Calculated properties

* substrate-free Hf0.5Zr0.5O2 film 8 cation layers thick, cut parallel to the (-101) plane of the monoclinic P21/c crystal, Hf and Zr ordered in alternating planes, 1 × (O → 2 Cl) per face per 35 Å² surface cell: r²SCAN+rVV10 (remark: not checked against measurements) surface stress along the cell's 5.21 Å edge (positive if tensile) 1.15 N/m, surface stress perpendicular to the cell's 5.21 Å edge (positive if tensile) 0.80 N/m, magnitude of the shear surface stress along the cell's 5.21 Å edge 0.01 N/m